Simulation summary

[hybrid DFT (HSE06)] 3C-SiC (F-43m, No. 216), Pt on the Si site, in its lowest form at each charge (remark: the spin is unsure; not checked against measurements): relaxation volume ΔV_rel of the 0 charge state = 6.5 Å3, biaxial strain coefficient of the defect formation energy ((001) plane, tensile positive), lowest value over all orientations, charge state 0 = -200 meV/%, (dE_f/dε_∥)_max over orientations, (001) biaxial strain, tension positive, q = 0 = -87 meV/%, lowest slope of formation energy vs. tensile strain among defect orientations, uniaxial stress along [110], charge 0 = -106 meV/%, rate of change of the formation energy with uniaxial-stress tensile strain along [110], q = 0, highest value over orientations = -46 meV/%
[DD-r²SCAN] monoclinic HfO₂ (P2₁/c, No. 14), Ti–Li defect pair (Ti_Hf–Liᵢ), in its lowest form at each charge (remark: not checked against measurements): relaxation volume of the defect with charge +1, electron chemical potential at the VBM = -2.2 Å3, V_rel (q = +1, EF = CBM) = -0.9 Å3, ∂E^f/∂ε_biax, (001) plane, tensile ε > 0, q = +1, EF = VBM = 99 meV/%, strain sensitivity of the charged-state formation energy at the VBM, q = +1, uniaxial tensile stress along [100], signed per unit tensile strain = 37 meV/%
[DD-r²SCAN] wurtzite GaN (P63mc), Ca on Ga's site next to Cd on Ga's site, in its lowest form at each charge (remark: the spin is unsure; not checked against measurements): relaxation volume of the defect with charge +1, electron chemical potential at the VBM = 20.1 Å3, V_rel (q = +1, EF = CBM) = 26.2 Å3, ∂E^f/∂ε_biax, (001) plane, tensile ε > 0, q = +1, EF = VBM = -469 meV/%, strain sensitivity of the defect formation energy under [100] uniaxial tensile stress, signed minimum over orientations (q = +1, Fermi level at VBM) = -181 meV/%, maximum strain derivative of the defect formation energy over orientations, uniaxial tension along [100], charge state +1, Fermi level at the VBM = -117 meV/%
[DFT (r2SCAN)] zinc-blende GaP (F-43m), Te on P's site next to a vacancy of P, in its lowest form at each charge (remark: not checked against measurements): relaxation volume of the defect with charge +2, electron chemical potential at the VBM = 12.0 Å3, V_rel (q = +2, EF = CBM) = 5.9 Å3, minimum dE_f/dε over defect orientations for biaxial tensile strain in the (001) plane, q = +2, EF at the VBM = -100 meV/%, maximum dE_f/dε over defect orientations for biaxial tensile strain in the (001) plane, q = +2, EF at the VBM = -28 meV/%, strain sensitivity of the defect formation energy under [110] uniaxial tensile stress, signed minimum over orientations (q = +2, Fermi level at VBM) = -63 meV/%, maximum strain derivative of the defect formation energy over orientations, uniaxial tension along [110], charge state +2, Fermi level at the VBM = 36 meV/%
[DFT (r2SCAN)] cubic RuSi (Pm-3m, No. 221), He in an interstitial position, most stable site, He next to 1 Si and 1 Ru (remark: rough, from a coarse k-mesh): defect relaxation volume = 9.7 Å3
[hybrid DFT (HSE06)] cubic CaF₂ (Fm-3m, No. 225), Ti in an interstitial position, in the lowest form on its migration path (remark: not checked against measurements): relaxation volume of the defect with charge +2, electron chemical potential at the VBM = 17.1 Å3, V_rel (q = +2, EF = CBM) = 41.5 Å3
[DD-r²SCAN] c-BN, Be–Be defect pair (Be_B–Be_B), in its lowest form at each charge (remark: not checked against measurements): relaxation volume of the defect with charge -1, electron chemical potential at the VBM = 5.5 Å3, V_rel (q = -1, EF = CBM) = 4.9 Å3, minimum dE_f/dε over defect orientations for biaxial tensile strain in the (001) plane, q = -1, EF at the VBM = -259 meV/%, maximum dE_f/dε over defect orientations for biaxial tensile strain in the (001) plane, q = -1, EF at the VBM = -150 meV/%, strain sensitivity of the defect formation energy under [110] uniaxial tensile stress, signed minimum over orientations (q = -1, Fermi level at VBM) = -131 meV/%, maximum strain derivative of the defect formation energy over orientations, uniaxial tension along [110], charge state -1, Fermi level at the VBM = -19 meV/%
[DFT (r2SCAN)] diamond cubic Si (Fd-3m), Bi on Si's site next to S on Si's site, in its lowest form at each charge: relaxation volume ΔV_rel of the 0 charge state = 12.7 Å3, slope of the defect formation energy versus biaxial strain in the (001) plane (tensile positive) for charge state 0 = -97 meV/%, lowest slope of formation energy vs. tensile strain among defect orientations, uniaxial stress along [110], charge 0 = -77 meV/%, rate of change of the formation energy with uniaxial-stress tensile strain along [110], q = 0, highest value over orientations = -15 meV/%